compound	space group	case	method	remark	result
Sr2ZnO2I2	I4/mmm	two-dimensional (2D) nanosheet, 2 layers	LDA	-	VBM depth below vacuum 5.52 eV
ZrTi2Ni9	R-3m	(0001) facet, 12.5 Å film	PBEsol	-	electronic DOS in a window of about ±0.2 eV centered on the Fermi energy 0.605 states/eV per atom
AgSbS	Pnma	N substituting for S, 1 in 8	r2SCAN+rVV10	-	calculated occupied-unoccupied gap 0.000 eV
Ir4Co5	I4/mmm	(100) facet, 7.7 Å film	HISS	doubtful: the run may have ended in a false, metastable or unconverged electronic or spin state	E_vac − EF 4.25 eV
Ti4Pd5Zn	P4/mmm	Ni substituting for Pd (site 3 of 3), 1 in 20	PBEsol	-	substitutional energy 0.60 eV
Y2Co3Ge	P63/mmc	(10-10) facet, 4.5 Å film	HSE12s	doubtful	E_vac − EF 2.69 eV
HgGeSe	Pmn21	-	PET-OMat-S (machine-learned potential)	doubtful: it relaxed to a cell whose proportions differ from the given one's by over 8%	heat of formation -0.15 eV atom⁻¹
Nb5S2	I4/mmm	(110) facet, 11.8 Å film	r2SCAN	-	mean nearest-neighbour (NN) spacing 2.564 Å; distance between the top and bottom atomic planes of the slab 10.06 Å; minimum interatomic distance 2.443 Å
YZnSbO	P4/nmm	neutral Y vacancy, 32-atom cell, from the pure elements	N12	doubtful: it includes the strain energy of another functional's geometry	formation energy 3.75 eV
NiSiO3 (nickel metasilicate)	C2/c	(001) facet, 9.7 Å film	BEEF-vdW	-	maximum local spin moment 1.620 μB
Sc5Zn4Al	P4/mmm	(101) surface, 13.0 Å film	PET-OMat-S (machine-learned potential)	-	γ_surf 1.37 J/m2
Y3RhGa3Sn2	P-62m	(10-10) surface, 18.6 Å film	PBEsol	-	electronic DOS in a window of about ±0.2 eV centered on the Fermi energy 0.392 states/eV per atom
MnNi2Zn	Fm-3m	-	PBEsol+SOC	-	magnetization M 1.09 Bohr magnetons per atom
ordered Sn0.1875Si0.3125Ge0.5	P3m1	In_Si (site 1 of 5), 1 in 15	SOGGA11	doubtful: it includes the strain energy of another functional's geometry	substitutional energy 0.26 eV
Co5PdNi6	Cmmm	neutral V_Co (site 1 of 3), 36-atom cell	PBEsol	-	electronic DOS in a window of about ±0.4 eV centered on the Fermi energy 1.171 states/eV per atom; spin polarization near the Fermi level -67.76 %; cell spin magnetic moment 37.43 μB; maximum local spin moment 1.860 μB
Hf2Ti5N7	R-3m	Pb substituting for Ti (site 3 of 3), 6.67% Pb	vdW-DF2	-	electronic DOS in a window of about ±0.4 eV centered on the Fermi energy 0.402 states/eV per atom
YSc3Zn8	P3m1	neutral V_Zn (site 2 of 4), 36-atom cell, from the pure elements	LDA	doubtful: it includes the strain energy of another functional's geometry	formation energy 2.31 eV
Pt5Au4	I4/mmm	(100) facet, 8.5 Å film	PBEsol	-	γ_surf 1.93 J/m2
Cs2KMoF6	Fm-3m	neutral Cs_i, 30-atom cell, from the pure elements	r2SCAN+rVV10	doubtful: it includes the strain energy of another functional's geometry	formation energy 4.48 eV
V3WAl2C2	P3m1	-	TM	-	electronic DOS in a window of about ±0.4 eV centered on the Fermi energy 0.564 states/eV per atom
Cd3Zn2SeTe2S2	Pm	-	Stillinger-Weber (force field)	-	G_Hill 29.95 GPa; Young's modulus E in the Hill approximation 77.42 GPa; highest phonon frequency at q = 0 for the cell used in the calculation 407.7 cm⁻¹; mixing enthalpy with respect to R3m Cd3Zn2SeTe4 and R3m Cd3Zn2SeS4 23.34 meV/atom; Poisson's ratio from the Hill-averaged bulk and shear moduli 0.292; speed of sound (longitudinal, polycrystalline) 4.353 km s⁻¹
ordered MgSe0.25Te0.75	Amm2	-	PBEsol	-	cell volume per atom 31.5 A^3/atom
CaCdI4	C2/m	-	TASK	-	calculated smallest valence-to-conduction band gap at the same k-point 3.779 eV
HgZnSeTe	P-4m2	In_Zn (next to 4 Te), 1 in 8	TM	doubtful: it includes the strain energy of another functional's geometry	substitutional energy 0.81 eV